Computed values

We ran DD-RSH-CAM on Rb3ClBr2 (space group Immm, #71) and found that its calculated electronic band gap is 7.87 eV.